Within hybrid DFT (HSE06), monoclinic Cu₂ZrS₃ (C2/m) is found to have a shortest nearest-neighbor distance of 2.235 Å.